CdZn$_2$STe$_2$ (space group Imm2), (010)-oriented surface, 12.8-Å-thick slab by r2SCAN meta-GGA → surface energy 0.35 J/m²
CuSbSe (space group Pnma), (010)-oriented surface, 8.2-Å-thick slab by r2SCAN meta-GGA → surface energy 0.40 J/m²
RbGaPH (space group P3m1), (11$\bar{2}$0)-oriented surface, 5.9-Å-thick slab by r2SCAN+D3(BJ) → surface energy 0.54 J/m²
RbCaCO$_3$F (space group P$\bar{6}$m2), (11$\bar{2}$0)-oriented surface, 10.2-Å-thick slab by r2SCAN+D3(BJ)-ATM → surface energy 0.56 J/m²
V$_2$Ti$_2$O$_7$ (space group P$\bar{1}$), (010)-oriented surface, 5.0-Å-thick slab by r2SCAN meta-GGA → surface energy 0.87 J/m²
AuSn$_2$ (space group C2/c), (001)-oriented surface, 8.6-Å-thick slab by HSE06 hybrid DFT (remark: doubtful: it includes the strain energy of another functional's geometry) → surface energy 0.57 J/m²
ordered SnS$_{0.2}$Te$_{0.8}$ (space group R$\bar{3}$m), (11$\bar{2}$0)-oriented surface, 8.8-Å-thick slab by r2SCAN meta-GGA (remark: doubtful: it includes the strain energy of another functional's geometry) → surface energy 0.19 J/m²
Zr$_5$MnSb$_2$ (space group I4/mcm), (100)-oriented surface, 11.0-Å-thick slab by SevenNet-0 (machine-learned potential) → surface energy 1.05 J/m²
RuRhAl2 (space group Fm-3m), (110) surface, 8.4 Å film by r2SCAN meta-GGA → surface energy 2.44 J/m²
WMo$_4$Si$_3$ (space group I4/mcm), (101)-oriented surface, 6.6-Å-thick slab by DFT (PBEsol) → surface energy 2.61 J/m²
Ir$_2$Si (space group Pnma), (001)-oriented surface, 15.3-Å-thick slab by r2SCAN+SOC → surface energy 2.12 J/m²
BaAu (space group Pnma), (100)-oriented surface, 8.3-Å-thick slab by DFT (PBEsol) → surface energy 0.62 J/m²